Simulation summary

According to r2SCAN+rVV10, Ir(001)/wolframite-type InTaO$_4$(010) has a spacing of 2.00 Å.
At the r2SCAN+rVV10 level, Re(0001) on Sr-ended SrHfO3(101) (orthorhombic perovskite structure) shows a spacing of 2.63 Å.
According to r2SCAN+rVV10, Ta(110) on LaScO3(001) (orthorhombic perovskite structure) has a spacing of 1.85 Å.
At the r2SCAN+rVV10 level, Zn(0001)/ZrO$_2$(111) (baddeleyite type) shows a spacing of 2.10 Å.
According to r2SCAN+rVV10, Ga(010)/TaN(110) (rock salt type) has a spacing of 2.10 Å.
At the r2SCAN+rVV10 level, Ni(111) on MgSiN2(100) (β-NaFeO2 structure) shows a spacing of 1.79 Å.
According to r2SCAN+rVV10, Pd(001)/ZrO$_2$($\bar{1}$11) (baddeleyite type) has a spacing of 1.57 Å.
According to r2SCAN+rVV10, Pt(001)/shcherbinaite-type V$_2$O$_5$(001) has a spacing of 1.94 Å.
At the r2SCAN+rVV10 level, Ir(111)/scheelite-type CaMoO$_4$(001) shows a spacing of 2.12 Å.
At the r2SCAN+rVV10 level, Sn(100) on YTaO4(010) (M′-fergusonite structure) shows a spacing of 2.78 Å.
At the r2SCAN+rVV10 level, CuAu(101)/fluorite-type CdF$_2$(110) shows a spacing of 2.04 Å.
According to r2SCAN+rVV10, Ag(111) on KMgF3(110) (cubic perovskite structure) has a spacing of 2.39 Å.
According to r2SCAN+rVV10, Pt(001) on SiO2(100) (rutile structure) has a spacing of 2.73 Å.
According to r2SCAN+rVV10, Sr(111)/MnP-type NiGe(011) has a spacing of 1.74 Å.
According to r2SCAN+rVV10, Ir(001)/ZrO$_2$(100) (polar orthorhombic hafnia type) has a spacing of 1.51 Å.
According to r2SCAN+rVV10, Rh(001)/antifluorite-type Na$_2$O(111) has a spacing of 2.75 Å.
At the r2SCAN+rVV10 level, Cu(111)/TiO$_2$(001) (anatase type) shows a spacing of 1.49 Å.
At the r2SCAN+rVV10 level, RuAl(110)/β-YF3-type YF$_3$(010) shows a spacing of 2.04 Å.
At the r2SCAN+rVV10 level, Ir(111)/rock salt-type MgO(001) shows a spacing of 2.62 Å.
At the r2SCAN+rVV10 level, Cr(110) on CaF2(110) (fluorite structure) shows a spacing of 1.86 Å.
At the r2SCAN+rVV10 level, Tl(0001) on BaWO4(001) (scheelite structure) shows a spacing of 2.86 Å.
At the r2SCAN+rVV10 level, TiAl(101) on LiF(001) (rock salt structure) shows a spacing of 2.32 Å.
At the r2SCAN+rVV10 level, TiAl(101)/orthorhombic perovskite-type LaScO$_3$(001) shows a spacing of 1.07 Å.
According to r2SCAN+rVV10, RuAl(110)/BaO-terminated cubic perovskite-type BaZrO$_3$(001) has a spacing of 2.51 Å.